Simulation summary

optB88-vdW//rev-vdW-DF2 run on TiSi [Pnma], (111) surface, outer planes as cut: Ti/Ti/Si/Ti at depths of 0.0/0.3/0.5/0.7 Å, axes: 6.5 × 3.6 × 5.0 Å (remark: not checked against measurements) finished: surface energy (at mid-range chemical potentials) = 2.73 J/m²
r²SCAN+rVV10 run on freestanding (100) film of orthorhombic TiO2 (brookite, space group Pbca) with a thickness of 3 cation layers, 9.2 x 5.4 x 5.1 Å reference cell for hkl, uncovered surfaces (remark: not checked against measurements) finished: surface energy (mean of both faces) = 1.35 J/m², magnitude of the difference between its faces' vacuum levels = 0.18 eV